(010) W2VSi6 surface (space group Immm, no. 71), film 3.9 angstroms in thickness | PBEsol | mean distance to the closest neighbouring atom: 2.487 angstrom | film thickness measured between the outermost atomic centers: 2.507 angstrom | smallest interatomic separation: 2.425 angstrom
PbGaIO6 (space group P312, no. 149) | MACE-MPA-0 (machine-learned potential) | VRH shear modulus G: 40.71 GPa | E_VRH: 104.9 GPa | elastic stiffness coefficient c11: 180.3 GPa | elastic stiffness coefficient c12: 85.69 GPa | elastic stiffness coefficient c13: 40.87 GPa | elastic stiffness coefficient c33: 99.12 GPa